DFT results

Task: estimate the PET-OMat-S (machine-learned potential) result for Hf₃Sb (space group I-4).
Answer: E_form -0.36 eV/atom

Q: What does GGA-PBEsol give for FeTaO₄ (space group C2/m)?
A: The E_form is -2.19 eV/atom.

Q: What does HSE give for CoNiB₂ (space group C2/m)?
A: The E_form is -0.15 eV/atom.

Task: estimate the HSE result for HfLi₂Au₂Hg (space group Cm).
Answer: E_form -0.32 eV/atom

Q: What does PET-MAD-S 1.6 (machine-learned potential) give for ScIn2N3 (space group P3m1)?
A: The E_form is -0.69 eV/atom.

Task: estimate the r²SCAN result for ordered Mg₀.₂₅Cd₀.₂₅Zn₀.₅Te₀.₂₅Se₀.₇₅ (space group Pm).
Answer: E_form -0.84 eV/atom

Q: What does r²SCAN+rVV10 give for corundum-type In2O3 (space group R-3c)?
A: The E_form is -1.89 eV/atom.
As measured, In2O3 (R-3c) has a formation enthalpy of -925.92 kJ/mol (α, 298 K).

Task: estimate the PBEsol+D3(BJ) result for Ag₂Cu₂Al (space group P3m1) (remark: doubtful: it includes the strain energy of another functional's geometry).
Answer: E_form 0.06 eV/atom

Task: estimate the r²SCAN-L result for KZrF5 (space group Immm) (remark: doubtful: it includes the strain energy of another functional's geometry).
Answer: E_form -3.61 eV/atom

Q: What does HSE give for CaPt₂Ga₂ (space group P4/nmm) (remark: doubtful: it includes the strain energy of another functional's geometry)?
A: The E_form is -0.97 eV/atom.

Task: estimate the LAK result for Sc₂Pd₂Sn (space group P4/mbm) (remark: doubtful: it includes the strain energy of another functional's geometry).
Answer: E_form -0.76 eV/atom

Task: estimate the MS0 result for V₆CoRh (space group Pm-3).
Answer: E_form -0.30 eV/atom

Task: estimate the GGA-PBEsol result for CaCuSb (space group P6₃/mmc).
Answer: E_form -0.68 eV/atom

Task: estimate the MS2 result for CsRbOsO4 (space group I-4) (remark: doubtful: it includes the strain energy of another functional's geometry).
Answer: E_form -1.36 eV/atom

Q: What does r²SCAN give for Ti₂NbCo₃ (space group Imma)?
A: The E_form is -0.22 eV/atom.

Q: What does r²SCAN give for In2GaPSb2 (space group I-4m2)?
A: The E_form is -0.24 eV/atom.

Task: estimate the r²SCAN result for Zr₃Pt₃ZnAl₂ (space group Amm2).
Answer: E_form -1.07 eV/atom

Task: estimate the SCAN result for ordered Ba₀.₅Sr₀.₅PtSn₃ (space group Amm2) (remark: doubtful: it includes the strain energy of another functional's geometry).
Answer: E_form -0.76 eV/atom

Q: What does MACE-MPA-0 (machine-learned potential) give for MnCoPt6Pd2Ni2 (space group Pm)?
A: The E_form is -0.13 eV/atom.

Q: What does BEEF-vdW give for ordered Zr₀.₅Ti₁.₅V₃Ir (space group R3m)?
A: The E_form is -0.38 eV/atom.

Task: estimate the r²SCAN result for ordered In₀.₅Ga₀.₅As₀.₅Sb₀.₅ (space group P222₁).
Answer: E_form -0.28 eV/atom

Q: What does vdW-DF give for HgTl (space group Pm-3m)?
A: The E_form is -0.06 eV/atom.

Q: What does DFT-LDA give for Ti2CoIr3 (space group R-3m) (remark: doubtful: it includes the strain energy of another functional's geometry)?
A: The E_form is -0.43 eV/atom.

Q: What does HSE give for FrRb₂Br₃ (space group P-3m1)?
A: The E_form is -1.91 eV/atom.

Task: estimate the PET-OMat-S (machine-learned potential) result for BaPtZn (space group P6₃/mmc).
Answer: E_form -0.65 eV/atom

Task: estimate the PET-MAD-S 1.6+D3(BJ) (machine-learned potential) result for ZrSe₂I₂ (space group C2/m).
Answer: E_form -1.20 eV/atom

Task: estimate the r²SCAN result for CdSnAsSb (space group Cc).
Answer: E_form -0.13 eV/atom

Task: estimate the mBEEF result for In₃Al₃P₂As₄ (space group C222) (remark: doubtful: it includes the strain energy of another functional's geometry).
Answer: E_form -0.50 eV/atom

Q: What does r²SCAN+D3(BJ) give for InGa₅TeSeS₄ (space group Cm)?
A: The E_form is -0.69 eV/atom.

Task: estimate the HSE result for ordered Mg₀.₄Zn₀.₆Se (space group I-4m2).
Answer: E_form -1.08 eV/atom

Q: What does GGA-PBEsol give for ordered Cd₀.₂₅Hg₀.₂₅Zn₀.₅S (space group I-4)?
A: The E_form is -0.60 eV/atom.

Q: What does DFT-LDA give for ordered Ba₀.₅Ca₀.₅MgBi₂ (space group Imma) (remark: doubtful: it includes the strain energy of another functional's geometry)?
A: The E_form is -0.62 eV/atom.